Simulation summary

r2SCAN with semicore states predicts that an O atom (bonded to 2 In and 1 Ga at 1.88 to 2.35 Å) in a-InGaZnO4 model prepared by cooling at 3 K/ps (melt-quench model no. 3, without defects) (remark: such values missed their lab check; a learned potential made the glass; the sign means little, as η is near 1) has a ¹⁷O quadrupole coupling constant (C_Q) of 4.45 MHz.